DFT results

According to HSE06+D3(BJ), Ga2Te5 (digallium pentatelluride) in Cmc2_1 (remark: doubtful) has a me* of 0.27 m_0.

According to r2SCAN meta-GGA, Zn4Ag4Ge in I4/mmm has a ΔHf of 0.07 eV per atom.